Computed values

Ca₆MgAg₂ [No. 71] | r²SCAN | (ρλ)_max (worst transport axis): 27.3 ×10⁻¹⁶ Ω m²